HSE gives monoclinic Ba5SnS6 [C2/m, #12] (+3% (100) biaxial strain, out-of-plane dimension fixed) a computed band gap of 2.8 eV.

BLYP gives orthorhombic Sn2MgO3 [Pmn21, #31] (biaxial ε∥ = -1%, (001) plane) a computed band gap of 1.4 eV.

As measured, unstrained CdSnO3 (ilmenite, R-3) has a band gap of 3.07 eV. GW (G0W0 from HSE06) predicts that ilmenite cadmium metastannate [R-3, #148] ([1-100] axis strained uniaxially by +1.2%) has a computed band gap of 3.1 eV.

HSE predicts that rhombohedral ordered MgZr0.5Ti0.5O3 [R3, #146] (biaxial ε∥ = +2.4%, (11-20) plane) has a computed band gap of 5.0 eV.

HSE predicts that orthorhombic ordered Sc4Al0.5In0.5BiN2 [Imm2, #44] has a computed band gap of 0.0 eV.

Measurements on unstrained ZnSiAs2 (chalcopyrite, I-42d) find a band gap of 1.7 eV (300 K, direct). HSEsol gives chalcopyrite zinc silicon arsenide (biaxial ε∥ = -2.4%, (110) plane) a computed band gap of 1.4 eV.

HISS+SOC predicts that tetragonal TaNi2Al5 [I4/mmm, #139] (at p = 6 GPa) has a computed band gap of 0.0 eV.

HSEsol gives CdMnSi [P4/nmm] a computed band gap of 0.0 eV.

SCAN+rVV10 predicts that monoclinic In2Al2BP5 [Cm, #8] has a computed band gap of 0.9 eV.

r²SCAN+rVV10 gives orthorhombic ScAgHfS4 [Imma, #74] ([010] axis strained uniaxially by -3%) a computed band gap of 1.1 eV.

WC predicts that orthorhombic ordered Cd0.75Hg0.25S0.5Te0.5 [Pmm2, #25] (remark: doubtful: the gap is so narrow that the bands may be crossed or inverted) has a computed band gap of 0.1 eV.

GGA-PBEsol gives trigonal InAl5As3P3 [P3m1, #156] a computed band gap of 0.5 eV.